Computed values

DFT (LDA) predicts that a neutral Se-on-I antisite (3-fold site) in Sb2SSeI2 (space group Pm) (24-atom cell, from the pure elements) has a formation energy E_f of 1.43 eV. DFT-PBEsol gives a neutral Cu vacancy (4-fold site) in Ba2PdCu3Sb4 (space group P-4m2) (30-atom cell, from the pure elements) a formation energy E_f of 0.28 eV. DFT-HSE06 predicts that a neutral interstitial O atom in Cd6ZnTe7 (space group R3m) (42-atom cell, from the pure elements) has a formation energy E_f of -0.52 eV. r2SCAN-L predicts that a neutral missing Al atom in ordered In0.8Al0.2Sb (space group I-4) (40-atom cell, from the pure elements) (remark: doubtful: it includes the strain energy of another functional's geometry) has a formation energy E_f of 2.43 eV.